Simulation summary

Calculations on the (11-20) surface of V2CGe in P63/mmc (5.9 Å film) with r2SCAN yield a work function of 4.18 eV. With DD-r2SCANH, we obtain for monoclinic AlSrSiN3 in P2_1, no. 4 a calculated maximum bandgap in the neighbourhood of the Fermi energy of 5.451 eV and a calculated energy gap between occupied and unoccupied states of 5.451 eV.